First-principles data

## VMnCd (space group I4mm)
DFT-LDA results
DOS within ~0.2 eV of E_F: 0.474 states/eV per atom
Fermi-surface average of v_F: 1.712 10⁵ m/s

## PdAgSn4 (space group P4/mmm)
GGA-PBEsol results
DOS within ~0.2 eV of E_F: 0.421 states/eV per atom
Drude plasma energy ħω_p averaged over directions: 6.591 eV
in-plane Drude plasma frequency: 6.310 eV
c-axis Drude plasma frequency: 7.122 eV
product of resistivity and electron mean free path, averaged over directions: 11.30 10⁻¹⁶ Ω m²
in-plane ρ_0 × λ (⊥ c): 12.00 10⁻¹⁶ Ω m²

## WNbMo3 (space group R3m)
GGA-PBEsol results
DOS within ~0.2 eV of E_F: 0.441 states/eV per atom
VRH shear modulus G: 122.6 GPa
E_Hill: 319.4 GPa
elastic tensor component C11: 425.1 GPa
elastic tensor component C12: 184.2 GPa
elastic tensor component C13: 201.1 GPa

## TaCu3 (space group Pm-3m), on the lattice of TaCo3
OFR2 results
DOS within ~0.2 eV of E_F: 1.344 states/eV per atom
Fermi-surface average of v_F: 2.532 10⁵ m/s

## Mo4GaC2As (space group P-6m2), cell parameters taken from V4GaC2As
GGA-PBEsol results
DOS within ~0.2 eV of E_F: 0.522 states/eV per atom

## InGa3BBi5 (space group R3m)
HSE06 hybrid DFT results
DOS within ~0.2 eV of E_F: 0.084 states/eV per atom

## Mo4W5 (space group P-3m1)
TM results
DOS within ~0.2 eV of E_F: 0.500 states/eV per atom

## Pd2In3 (space group P-3m1)
optB86b-vdW results
DOS within ~0.2 eV of E_F: 0.311 states/eV per atom

## TiCu2Al (space group P4/mmm)
HSE06 hybrid DFT results
DOS within ~0.2 eV of E_F: 0.574 states/eV per atom
Fermi-surface average of v_F: 5.196 10⁵ m/s

## Zr4AlN3 (space group Pm-3m)
HSE06 hybrid DFT results
DOS within ~0.2 eV of E_F: 0.247 states/eV per atom
VRH shear modulus G: 108.8 GPa
E_Hill: 273.3 GPa
elastic tensor component C11: 378.7 GPa
elastic tensor component C12: 90.89 GPa
elastic tensor component C44: 90.06 GPa

## Hf4InB2P (space group P-6m2), cell parameters taken from Nb4InB2P
HSE06 hybrid DFT results
DOS within ~0.2 eV of E_F: 0.368 states/eV per atom

## LaRu2GeP (space group I4mm), (001)-plane biaxial strain: +2%, cell clamped out of plane
BLYP results
DOS within ~0.2 eV of E_F: 0.443 states/eV per atom